Q: What does r2SCAN+rVV10 give for RbHf2Se4 (C2/m)?
A: The first-neighbor distance r(Hf–Se) is 2.68 Å and the first-neighbor distance r(Rb–Se) is 3.39 Å.

Task: estimate the r2SCAN+U+rVV10 result for FeSi2O6 (C2/c).
Answer: first-neighbor distance r(Si–O) 1.61 Å and first-neighbor distance r(Fe–O) 1.81 Å

Q: What does DFT-r2SCAN give for Sc3CuAl3Si2 (P-62m)?
A: The first-neighbor distance r(Cu–Al) is 2.54 Å, the first-neighbor distance r(Al–Si) is 2.57 Å and the first-neighbor distance r(Sc–Cu) is 2.71 Å.

Task: estimate the r2SCAN+rVV10 result for C16H12Cl3FeN2O2 (P-1).
Answer: first-neighbor distance r(Fe–Cl) 2.32 Å

Q: What does DFT-r2SCAN give for Li8CeS6 (R-3)?
A: The first-neighbor distance r(Li–S) is 2.39 Å and the first-neighbor distance r(Ce–S) is 2.72 Å.

Q: What does DFT-r2SCAN give for Y4Mg5Ag (C2/m)?
A: The first-neighbor distance r(Y–Ag) is 3.05 Å, the nearest-neighbour Mg–Mg distance is 3.15 Å and the first-neighbor distance r(Y–Mg) is 3.15 Å.

Q: What does DFT-r2SCAN give for Sr2MgAg3As4 (P-4m2)?
A: The first-neighbor distance r(Ag–As) is 2.57 Å, the first-neighbor distance r(Mg–As) is 2.73 Å and the first-neighbor distance r(Sr–Ag) is 3.39 Å.

Q: What does DFT-r2SCAN give for V2RhIr3 (Cmmm)?
A: The first-neighbor distance r(V–Ir) is 2.63 Å and the first-neighbor distance r(Rh–Ir) is 2.67 Å.

Task: estimate the DFT-r2SCAN result for Hf3VIr12 (P4/mmm).
Answer: nearest-neighbour Ir–Ir distance 2.67 Å, first-neighbor distance r(V–Ir) 2.67 Å and first-neighbor distance r(Hf–Ir) 2.76 Å

Task: estimate the DFT-r2SCAN result for TaPt9In2 (P4/mmm).
Answer: nearest-neighbour Pt–Pt distance 2.75 Å, first-neighbor distance r(Ta–Pt) 2.75 Å and first-neighbor distance r(Pt–In) 2.81 Å

Q: What does r2SCAN+U+rVV10 give for Sr2CuO2I2 (I4/mmm)?
A: The first-neighbor distance r(Cu–O) is 2.01 Å, the first-neighbor distance r(Sr–O) is 2.60 Å and the first-neighbor distance r(Sr–I) is 3.33 Å.

Task: estimate the DFT-r2SCAN result for K4P2O6·4H2O (Cc).
Answer: first-neighbor distance r(H–O) 0.98 Å, first-neighbor distance r(P–O) 1.52 Å and first-neighbor distance r(K–O) 2.68 Å

Task: estimate the DFT-r2SCAN result for BaMgAg4In2 (R-3m).
Answer: first-neighbor distance r(Mg–Ag) 2.71 Å, first-neighbor distance r(Ag–In) 2.78 Å and first-neighbor distance r(Ba–Ag) 3.51 Å

Task: estimate the r2SCAN+U+rVV10 result for K2MoCl6 (C2/m).
Answer: first-neighbor distance r(Mo–Cl) 2.37 Å and first-neighbor distance r(K–Cl) 3.18 Å

Q: What does r2SCAN+rVV10 give for LiInNpBr6 (P-31c)?
A: The first-neighbor distance r(Li–Br) is 2.74 Å, the first-neighbor distance r(Np–Br) is 2.77 Å and the first-neighbor distance r(In–Br) is 3.17 Å.

Q: What does DFT-r2SCAN give for Hf2TiPt9 (P4/mmm)?
A: The nearest-neighbour Pt–Pt distance is 2.77 Å, the first-neighbor distance r(Ti–Pt) is 2.77 Å and the first-neighbor distance r(Hf–Pt) is 2.81 Å.

Q: What does DFT-r2SCAN give for LaCoIr (C2/m)?
A: The nearest-neighbour Co–Co distance is 2.53 Å, the first-neighbor distance r(Co–Ir) is 2.61 Å and the first-neighbor distance r(La–Ir) is 3.03 Å.

Task: estimate the DFT-r2SCAN result for Zr2Pd4Zn3 (C2/m).
Answer: nearest-neighbour Zn–Zn distance 2.50 Å, first-neighbor distance r(Pd–Zn) 2.73 Å and first-neighbor distance r(Zr–Pd) 2.78 Å

Q: What does r2SCAN+rVV10 give for C8H18BrLiN2O4 (Fdd2)?
A: The first-neighbor distance r(N–H) is 1.05 Å, the first-neighbor distance r(C–H) is 1.09 Å, the first-neighbor distance r(C–O) is 1.25 Å, the first-neighbor distance r(Li–O) is 1.90 Å and the first-neighbor distance r(H–Br) is 2.60 Å.

Task: estimate the DFT-r2SCAN result for La2Ta3O8S2 (Pnnm).
Answer: first-neighbor distance r(Ta–O) 1.84 Å, first-neighbor distance r(Ta–S) 2.45 Å and first-neighbor distance r(La–O) 2.47 Å

Task: estimate the DFT-r2SCAN result for FeCoB (Pmma).
Answer: nearest-neighbour B–B distance 1.84 Å, first-neighbor distance r(Co–B) 2.05 Å and first-neighbor distance r(Fe–B) 2.16 Å

Task: estimate the DFT-r2SCAN result for EuCu3Se3 (R-3).
Answer: first-neighbor distance r(Cu–Se) 2.42 Å and first-neighbor distance r(Eu–Se) 2.97 Å

Q: What does r2SCAN+rVV10 give for C15H17BrN2O4 (P21)?
A: The first-neighbor distance r(H–N) is 1.02 Å, the first-neighbor distance r(C–H) is 1.08 Å, the first-neighbor distance r(C–O) is 1.21 Å, the first-neighbor distance r(C–N) is 1.36 Å, the nearest-neighbour C–C distance is 1.39 Å and the first-neighbor distance r(C–Br) is 1.98 Å.

Task: estimate the r2SCAN+U result for Li4MnFe3O8 (C2/m).
Answer: first-neighbor distance r(Mn–O) 1.95 Å, first-neighbor distance r(Fe–O) 2.00 Å and first-neighbor distance r(Li–O) 2.07 Å